Calculated properties

With a collision-limit estimate on ωB97M-V//PBE0-D3(BJ), we obtain for the gas-phase reaction RuCl4 → RuCl3 + Cl (remark: not checked against measurements; a ground state's spin is unsure) a log10 of an upper bound on the high-pressure rate constant in s⁻¹ at 200 °C of -7.6, a log10 of an upper bound on the high-pressure rate constant in s⁻¹ at 300 °C of -3.2 and a log10 of an upper bound on the high-pressure rate constant in s⁻¹ at 400 °C of 0.0.

Calculations on the band of the rock of NH2 bonded to Al (mixed with the wag of NH2 bonded to Al; the lower in wavenumber of 2 such; 4 modes per cell) at the reacting site after the step N-H* + HfCl4 → N-HfCl3* + HCl on AlN(10$\bar{1}$0) with all Al on-top sites singly occupied by NH$_2$ and all N on-top sites by H (A$_{cell}$ = 0.9 nm²) with HSE06-D3(BJ) (remark: not checked against measurements; the product may have lower forms; less sure, as it couples to atoms that were held) yield an I$_{IR}$ per cell (E ⊥ surface) of 1.6 km/mol.

Calculations on the etch step (*Ge)GeF3 + HF(g) + NH3(g) → *GeH + GeF4(g) + NH3(g) (HF breaking the last Ge-Ge back bond, with NH3 as the proton's relay; once the site has reacted with 2 HF) on Ge(110), with one H on each top Ge atom (1.36 nm² cell) with r2SCAN+rVV10 yield a zero-point-energy correction to the reactant co-adsorption energy before reaction of 0.15 eV and a zero-point energy correction to the reaction energy, from separated reactants to separated products of 0.00 eV.

Calculations on the point defect B$_\text{i}$ in cubic BN (q = +1) with r2SCAN meta-GGA (remark: such values missed their lab check) yield an initial-state E$_B$(defective) − E$_B$(pristine) for N 1s, averaged over 2 atoms 1.4 Å from the defect center of 0.95 eV, an initial-state E$_B$(defective) − E$_B$(pristine) for N 1s, averaged over 2 atoms 2.3 Å from the defect center of 0.94 eV and an initial-state E$_B$(defective) − E$_B$(pristine) for N 1s, averaged over 2 atoms 2.4 Å from the defect center of 0.69 eV.

With ωB97M-V without VV10//ωB97X-D3(BJ), we obtain for gaseous TiF2(NMe2)2 (name: bis(dimethylamido)difluorotitanium) a permanent dipole moment of 3.31 D.

With DFT-LDA, we obtain for polar Pca2₁ ZrO$_2$ with cation-site fractions of 12.5% Y and 12.5% Ta (fully relaxed Zr$_{24}$Y$_4$Ta$_4$O$_{64}$ supercell, one special quasi-random structure) (remark: not checked against measurements) a cell parameter a of 5.218 Å, a unit-cell edge b of 5.029 Å and a lattice parameter c of 5.047 Å.

With r2SCAN meta-GGA, we obtain for substitutional F on the O site in amorphous In-Ga-O (In:Ga = 1:1) (site mean, E$_F$ set to the CBM, μ values = ½E(F$_2$) and ½E(O$_2$)) (remark: a learned potential made the glass; not checked against measurements; some sites trap no further electrons; some of its traps are shallow in r2SCAN, and may ionise in a larger cell) a formation energy in charge state -1 of 1.01 eV.

With B3LYP-D4/C-PCM with no outer waters, we obtain for the aqueous [Ga(C$_2$H$_7$O$_7$P$_2$)(H$_2$O)$_4$]²⁺ ion (octahedral, singlet, ligand bound by 2 phosphoryl O, protonated at alcohol O and phosphoryl O ×3; ligand, in any protonation state: 1-hydroxyethane-1,1-diphosphonate) a largest harmonic wavenumber of 3791 1/cm.

Calculations on the gas-phase reaction ZnMe(OAc) → ZnMe + OAc with a collision-limit estimate on ωB97M-V//PBE0-D3(BJ) (remark: not checked against measurements) yield a log10 of an upper bound on the high-pressure rate constant in s⁻¹ at 200 °C of -31.4, a log10 of an upper bound on the high-pressure rate constant in s⁻¹ at 300 °C of -22.8 and a log10 of an upper bound on the high-pressure rate constant in s⁻¹ at 400 °C of -16.7.

Calculations on a substrate-free alpha-Al$_2$O$_3$ film (R$\bar{3}$c corundum) with (10$\bar{1}$0) orientation and 12 layers of cations (orientation given for a 4.8 × 4.8 × 13.0 Å bulk cell, each surface carrying 6 adsorbed H$_2$O per 62 Å²) with r2SCAN+rVV10 (remark: not checked against measurements) yield an interlayer spacing between cation layers 1 and 2 (numbered from the surface, averaged over both faces) of 1.404 Å, an interlayer spacing between cation layers 2 and 3 (numbered from the surface, averaged over both faces) of 1.353 Å, an interlayer spacing between cation layers 3 and 4 (numbered from the surface, averaged over both faces) of 1.380 Å, an interlayer spacing between cation layers 4 and 5 (numbered from the surface, averaged over both faces) of 1.367 Å, an interlayer spacing between cation layers 5 and 6 (numbered from the surface, averaged over both faces) of 1.375 Å and an interlayer spacing between cation layers 6 and 7 (numbered from the surface, averaged over both faces) of 1.368 Å.

Calculations on C$_2$H$_2$(ads) → 2 CH(ads) on Mo$_5$Si$_3$(110) with Si termination with r2SCAN+rVV10//rev-vdW-DF2 (remark: not checked against measurements) yield a ΔE$_{rxn}$ (species adsorbed separately) of 0.10 eV.

With HSE06 on r2SCAN geometries, we obtain for Co migration by the vacancy mechanism in ZrN (Fm-3m) (on Zr's site, paired with a vacancy of Zr) (remark: not checked against measurements; a hybrid on so coarse a k-mesh is unreliable in a metal; activation energies built on it missed their lab check) an activation energy for migration in three dimensions of 3.23 eV.

Calculations on Si replacing one P atom in isolated phosphorene with HSE06 hybrid DFT (remark: such sites, shapes and spins missed their lab check) yield a total spin magnetisation (q = -1) of 0.0 Bohr magnetons, a distance from Si to the nearest P atom, charge state q = -1 of 2.29 Å and a Bader partial charge on the Si atom, cell charge -1 of 1.17 e.

With optB88-vdW//rev-vdW-DF2, we obtain for cyclo[CH(Si)CHCHCHCH] on Si-terminated tetragonal WSi$_2$(112) (remark: the same calculation in rev-vdW-DF2 missed its lab check; some starts fell apart, so it may be short-lived) a ΔE$_{form}$ with SiH$_4$, CH$_4$ and H$_2$ gases as the energy reference of 4.89 eV.

Calculations on gaseous InMeI2⁻ (doublet, anion of: diiodo(methyl)indium) with ωB97X-D3(BJ) yield an interatomic distance d(In-C) of 2.198 Å, an In–I interatomic distance (central atom to ligand) of 2.782 Å, a smallest angle between In–C and In–I bonds at the same In atom of 105 °, a largest carbon–indium–iodine bond angle of 106 ° and a θ_I-In-I of 107 °.

With r2SCAN ΔSCF, we obtain for the (H$_\text{i}$–H$_\text{i}$) defect complex in cubic BAs (F$\bar{4}$3m, #216) (charge 0, atom: B with 1 H at 1.18 Å and 3 As at 2.03 to 2.04 Å, 1.2 Å from the defect) (remark: such values missed their lab check, which had only other elements) an E$_B$(B 1s) − E$_B$(B 1s, perfect crystal) of -0.94 eV, a B 1s BE shift due to initial-state effects, relative to the perfect lattice of -1.10 eV and a final-state relaxation contribution to the B 1s BE shift from the perfect-lattice value of 0.16 eV.

Calculations on an isolated neutral Si–Lu atom pair (lowest state found, referenced to the free atoms) with scalar-relativistic r2SCAN (remark: not checked against measurements) yield an energy relative to the separated atoms at R = 1.2 Å of 47.57 eV, an energy relative to the separated atoms at R = 1.3 Å of 30.41 eV, an energy relative to the separated atoms at R = 1.4 Å of 19.44 eV, an energy relative to the separated atoms at R = 1.5 Å of 12.31 eV, an energy relative to the separated atoms at R = 1.6 Å of 7.577 eV and an energy relative to the separated atoms at R = 1.8 Å of 2.122 eV.

With PBE0-D3(BJ) on r2SCAN+rVV10 geometries, we obtain for the reaction Si-CH3 + HF → Si-F + CH4 of one molecule with one Si-CH3 bond in hydrogenated amorphous silicon carbonitride (a-SiCN:H, 39 at.% H, Si$_{36}$N$_{22}$C$_{28}$H$_{54}$ cell) (arithmetic mean across 3 typical bonds) (remark: barely checked against measurements; the glass is a bond-switching model; probably about 0.2 eV too low, to judge by coupled cluster on molecules) a transition-state energy relative to the gas-phase molecule and pristine glass of 1.59 eV and a transition-state energy above the molecule's lowest state beside the bond of 1.77 eV.

Calculations on the gas-phase dissociation Mo(EtCp)(NO) → Mo(EtCp) + NO with ωB97M-V//ωB97X-D3(BJ) (remark: not checked against measurements; a ground state's spin is unsure) yield a bond dissociation energy (BDE) at 0 K of 3.25 eV.

Calculations on an isolated neutral Sc–As atom pair (positive sign corresponds to δ+ on As, lowest electronic state obtained) with scalar-relativistic r2SCAN yield a dipole moment μ at an interatomic distance of 2 Å of -5.86 D and a dipole moment μ at an interatomic distance of 2.2 Å of -6.59 D.

With r2SCAN+rVV10 with HSE06 band edges, we obtain for the point defect Sb$_\text{Mo}$ in 2H-MoS$_2$ (dopant-favourable growth limit, (Δμ_Sb, Δμ_Mo) = (-0.79, -2.97) eV with respect to the elements) (remark: the defect may not keep this charge in a larger cell; not checked against measurements) a defect formation energy at the valence band maximum (q = -3) of 7.35 eV.

Calculations on the aqueous [Cu(C$_2$O$_4$)$_2$]³⁻ ion (T-shaped, singlet, ligand bound by 3 carboxyl O; ligand, in any protonation state: oxalate) with ωB97M-V/SMD//B3LYP-D4 with 12 explicit outer waters yield a Σq_IAO(outer H2O) of -0.66 e.

With r2SCAN meta-GGA, we obtain for (111) cleavage through a layer of substitutional Be on Si sites in Si (Fd$\bar{3}$m, #227) (beryllium sheet concentration 1.95/nm², equivalent to 1 in every 4 primitive planar cells, neutral supercell, split at an interlayer distance of 2.36 Å and then relaxed, Be on the exposed face) (remark: may depend on the slab's thickness; on a k-mesh that may miss the band edges) a calculated slab bandgap with surface states of 0.39 eV.

Calculations on W$_5$Si$_3$ (I4/mcm, #140) (0.2 at.% Si-rich) with PBEsol + transition-state theory with r2SCAN vibrations (remark: the same calculation in r2SCAN missed its lab check on diffusion in compounds; leaves out a mechanism that could be faster; a lower path may exist) yield an Arrhenius activation energy of the basal-plane mass-transport diffusion coefficient of W (not the tracer coefficient) at 300 °C of 4.43 eV, a common logarithm of the basal-plane net-transport diffusivity (not the tracer value) of tungsten in cm²/s at 100 °C of -62.4, a common logarithm of the basal-plane net-transport diffusivity (not the tracer value) of tungsten in cm²/s at 300 °C of -41.8 and a common logarithm of the basal-plane net-transport diffusivity (not the tracer value) of tungsten in cm²/s at 400 °C of -36.0.